DFT results

[ωB97M-V without VV10//ωB97X-D3(BJ)] gaseous VPhCl3, name: trichloro(phenyl)vanadium: dipole moment = 3.11 D
[ωB97X-D3(BJ)] gaseous Sc(PH2)Cl2: dipole moment = 0.61 D
[ωB97X-D3(BJ)] gaseous Ta(CH3)2Br3: dipole moment = 1.22 D
[ωB97M-V without VV10//ωB97X-D3(BJ)] gaseous BMe2Ph, name: dimethyl(phenyl)borane: dipole moment = 0.39 D